{"formula": "amorphous oxide with a metal composition of In:Ga:Zn = 1:1:4", "case": "Ga atom (neighbours O at 1.80, 1.85, 1.85 and 1.85 Å; nearest metal Zn at 2.90 Å), quenched sample no. 1, free of defects", "xc": "r2SCAN ΔSCF", "remark": "not checked against measurements; a learned potential made the glass", "Ga 2p XPS binding energy shift vs. the mean over Ga atoms in the defect-free film [eV]": -0.09}
{"formula": "amorphous InGaZnO4 (cooled at 270 K/ps)", "case": "Ga atom (with a share of the trapped electrons; neighbours O at 1.92, 1.93, 1.93 and 1.98 Å; nearest metal Ga at 2.78 Å; 1.87 Å from the defect) at an O vacancy (charge 0; the missing O was bonded to 1 In, 1 Ga and 2 Zn; nearest metals Zn at 1.8 Å, Ga at 1.9 Å, In at 2.0 Å, Zn at 2.5 Å and Zn at 3.7 Å)", "xc": "HSE06 ΔSCF on r2SCAN geometries", "remark": "not checked against measurements; a learned potential made the glass", "Ga 2p XPS binding energy shift vs. the mean over Ga atoms in the defect-free film [eV]": -0.43}
{"formula": "amorphous oxide with a metal composition of In:Ga:Zn = 2:1:1", "case": "Ga atom (with a share of the trapped electrons; neighbours O at 1.86, 1.93 and 1.97 Å; nearest metal In at 2.76 Å; 3.13 Å from the defect) at interstitial H (charge -1; as a hydroxyl; nearest metals Zn at 2.5 Å, Ga at 2.8 Å, In at 2.8 Å, In at 3.0 Å and In at 3.0 Å)", "xc": "r2SCAN ΔSCF", "remark": "not checked against measurements; a learned potential made the glass; it may ionize in a larger cell; metals trap two of the electrons, and in HSE06 such forms are almost never as stable as charge +1; without the cell's charged background, about 0.2 eV higher per unit of positive charge", "Ga 2p XPS binding energy shift vs. the mean over Ga atoms in the defect-free film [eV]": -0.50}
{"formula": "epitaxial Al₀.₂₅Ga₀.₇₅N constrained to the in-plane lattice of its GaN(0001) substrate", "case": "Ga atom (bonded to 1 H at 1.83 Å and 4 N at 1.99 to 2.02 Å; bonded to the added H; 1.6 Å into the Al0.25Ga0.75N from the interface at the Ga face (0001) of GaN) at interstitial H (charge -1; 2.3 Å into the Al0.25Ga0.75N from the interface at the Ga face (0001) of GaN) in a stack", "xc": "HSE06 ΔSCF", "remark": "atoms' shifts narrowly missed their lab check; one small model of the interface; the alloy is an ordered stand-in; includes this model's interface dipole", "Ga 2p core-level shift relative to the mean binding energy inside defect-free GaN [eV]": -0.60}
{"formula": "a-Ga₂O₃", "case": "Ga atom (neighbours O at 1.84, 1.90, 1.91 and 2.00 Å; nearest metal Ga at 2.88 Å; 2.26 Å from the defect) at an O vacancy (charge +2; the missing O was bonded to 3 Ga; nearest metals Ga at 2.3 Å, Ga at 2.4 Å, Ga at 2.7 Å, Ga at 3.0 Å and Ga at 3.3 Å)", "xc": "HSE06 ΔSCF on r2SCAN geometries", "remark": "not checked against measurements; a learned potential made the glass; without the cell's charged background, about 0.2 eV higher per unit of positive charge", "Ga 2p XPS binding energy shift vs. the mean over Ga atoms in the defect-free film [eV]": 1.20}
{"formula": "amorphous oxide with a metal composition of In:Ga:Zn = 1:2:1", "case": "Ga atom (with a share of the trapped electrons; neighbours O at 1.84, 1.86 and 1.89 Å; nearest metal In at 2.67 Å; 4.7 Å from the defect) at interstitial H (charge -1; as a hydroxyl; nearest metals Ga at 2.4 Å, In at 2.5 Å, Ga at 3.0 Å, In at 3.3 Å and Ga at 3.3 Å)", "xc": "r2SCAN ΔSCF", "remark": "not checked against measurements; a learned potential made the glass; metals trap two of the electrons, and in HSE06 such forms are almost never as stable as charge +1; includes a lasting rearrangement of the glass; without the cell's charged background, about 0.2 eV higher per unit of positive charge", "Ga 2p XPS binding energy shift vs. the mean over Ga atoms in the defect-free film [eV]": -0.17}
{"formula": "gallium arsenide (GaAs)", "case": "titanium replacing gallium, charge +1, atom: Ga with 4 As at 2.45 to 2.49 Å, 4.0 Å from the defect", "xc": "r2SCAN ΔSCF", "remark": "such values missed their lab check, which had only other elements; one k-point can split like atoms by about 0.3 eV", "ΔE_B(Ga 2p) relative to the perfect crystal [eV]": 0.25, "initial-state term of ΔE_B(Ga 2p) (defective minus perfect crystal) [eV]": 0.27, "final-state term of the Ga 2p CLS (referenced to the defect-free bulk) [eV]": -0.02}
{"formula": "wurtzite GaN", "sg": "P63mc", "case": "P on N's site next to interstitial F, charge +1, atom: Ga with 4 N at 1.89 to 2.42 Å and 1 F at 1.94 Å, 1.9 Å from the defect", "xc": "HSE06 ΔSCF on r2SCAN geometries", "remark": "such values missed their lab check, which had only other elements", "ΔE_B(Ga 2p) relative to the perfect crystal [eV]": 1.01}
{"formula": "amorphous In-Ga-Zn oxide (In:Ga:Zn = 2:2:1)", "case": "Ga atom (neighbours O at 1.83, 1.86, 1.91, 1.94 and 2.19 Å; nearest metal Ga at 2.86 Å), defect-free, quenched sample 4", "xc": "LAK ΔSCF on r2SCAN geometries", "remark": "not checked against measurements; a learned potential made the glass", "Ga 2p XPS binding energy shift vs. the mean over Ga atoms in the defect-free film [eV]": -0.18}
{"formula": "non-crystalline Ga-Zn oxide of metal composition Ga:Zn = 1:1", "case": "Ga atom (neighbours O at 1.83, 1.83 and 1.84 Å; H at 1.63 Å; nearest metal Ga at 2.79 Å; 1.63 Å from the defect) at an O vacancy holding one H (charge +1; as H on metal; the missing O was bonded to 2 Ga and 2 Zn; nearest metals Ga at 1.8 Å, Zn at 2.0 Å, Ga at 2.5 Å, Zn at 2.7 Å and Zn at 2.9 Å)", "xc": "r2SCAN ΔSCF", "remark": "not checked against measurements; a learned potential made the glass; without the cell's charged background, about 0.2 eV higher per unit of positive charge", "Ga 2p XPS binding energy shift vs. the mean over Ga atoms in the defect-free film [eV]": 0.03}
{"formula": "amorphous Ga-Zn oxide (Ga:Zn = 5:1)", "case": "Ga atom (neighbours O at 1.84, 1.86, 1.99, 2.01 and 2.11 Å; nearest metal Ga at 2.83 Å; 3.4 Å from the defect) at interstitial H (charge +1; as a hydroxyl; nearest metals Ga at 2.4 Å, Ga at 2.6 Å, Ga at 2.6 Å, Ga at 2.8 Å and Ga at 3.4 Å)", "xc": "LAK ΔSCF on r2SCAN geometries", "remark": "not checked against measurements; a learned potential made the glass; includes a lasting rearrangement of the glass; without the cell's charged background, about 0.2 eV higher per unit of positive charge", "Ga 2p XPS binding energy shift vs. the mean over Ga atoms in the defect-free film [eV]": 0.00}
{"formula": "amorphous In-Ga-Zn oxide (In:Ga:Zn = 4:1:1)", "case": "Ga atom (neighbours O at 1.87, 1.92, 1.93, 1.93 and 2.00 Å; nearest metal In at 2.96 Å), defect-free, quenched sample 3", "xc": "HSE06 ΔSCF on r2SCAN geometries", "remark": "not checked against measurements; a learned potential made the glass", "Ga 2p XPS binding energy shift vs. the mean over Ga atoms in the defect-free film [eV]": -0.07}
{"formula": "amorphous In-Ga-Zn oxide (In:Ga:Zn = 3:1:1)", "case": "Ga atom (with a share of the trapped electrons; neighbours O at 1.91, 1.93, 2.06 and 2.23 Å; nearest metal In at 2.68 Å; 1.56 Å from the defect) at an O vacancy (charge 0; the missing O was bonded to 1 In and 2 Ga; nearest metals Ga at 1.6 Å, In at 1.7 Å, Ga at 2.4 Å, Zn at 2.6 Å and In at 3.4 Å)", "xc": "HSE06 ΔSCF on r2SCAN geometries", "remark": "not checked against measurements; a learned potential made the glass", "Ga 2p XPS binding energy shift vs. the mean over Ga atoms in the defect-free film [eV]": 0.02}
{"formula": "amorphous oxide with a metal composition of In:Ga:Zn = 1:3:6", "case": "Ga atom (neighbours O at 1.82, 1.83 and 1.91 Å; H at 1.60 Å; nearest metal Zn at 2.97 Å; 1.6 Å from the defect) at interstitial H (charge -1; as H on metal; nearest metals Ga at 1.6 Å, Zn at 2.0 Å, Zn at 2.1 Å, Zn at 3.2 Å and Zn at 3.3 Å)", "xc": "HSE06 ΔSCF on r2SCAN geometries", "remark": "not checked against measurements; a learned potential made the glass; usually not the lowest form at this charge; without the cell's charged background, about 0.2 eV higher per unit of positive charge", "Ga 2p XPS binding energy shift vs. the mean over Ga atoms in the defect-free film [eV]": -0.13}
{"formula": "amorphous oxide with a metal composition of In:Ga:Zn = 1:1:2", "case": "metal atom (of those within 4 Å) whose 1s level changes most at interstitial H (charge +1)", "xc": "r2SCAN ΔSCF", "remark": "not checked against measurements; a learned potential made the glass; without the cell's charged background, about 0.2 eV higher per unit of positive charge", "average Ga 2p chemical shift at 7 gallium sites from the mean gallium binding energy in the defect-free film [eV]": 0.14, "Ga 2p BE shift vs. the defect-free film's Ga mean (lowest of 7 Ga sites) [eV]": -0.22, "shift in Ga 2p core-electron binding energy (ΔCEBE) from the Ga average of the film without defects, maximum of 7 gallium sites [eV]": 0.26}
{"formula": "amorphous oxide with a metal composition of In:Ga:Zn = 4:2:3", "case": "Ga atom (neighbours O at 1.82, 1.87 and 1.89 Å; H at 1.58 Å; nearest metal Zn at 3.20 Å; 1.58 Å from the defect) at an O vacancy holding one H (charge -1; as H on metal; the missing O was bonded to 1 In, 1 Ga and 2 Zn; nearest metals In at 1.4 Å, In at 2.1 Å, In at 2.1 Å, Zn at 3.0 Å and Ga at 3.4 Å)", "xc": "LAK ΔSCF on r2SCAN geometries", "remark": "not checked against measurements; a learned potential made the glass; metals trap two of the electrons, and in HSE06 such forms are almost never as stable as charge +1; without the cell's charged background, about 0.2 eV higher per unit of positive charge", "Ga 2p XPS binding energy shift vs. the mean over Ga atoms in the defect-free film [eV]": 0.22}